First-principles data

r²SCAN run on Ag2TaNiSe4 (space group P-42m) (remark: the magnetic order is undecided) finished: magnetization M = 0.12 Bohr magnetons per atom